DFT results

Within DFT (r2SCAN), Pd2Bi [Cmcm] is found to have a lightness in the CIE L*a*b* color space of 83, an a* (CIELAB colour) of -3, a CIELAB yellow-blue coordinate b* of 3 and a colour coordinate C* (CIELAB) of 4.
Within DFT (r2SCAN), Ag2 Mg8 Ni1 [C2/m] is found to have a Drude plasma frequency of 5.84 eV, a root-mean-square Fermi velocity of 8.41 ×10⁵ m/s, an electrical resistivity times electron MFP of 12.9 ×10⁻¹⁶ Ω m², a lowest Drude plasma frequency of 5.09 eV, an ω_p,max of 6.20 eV and a ρ_0λ along the best axis of 11.8 ×10⁻¹⁶ Ω m².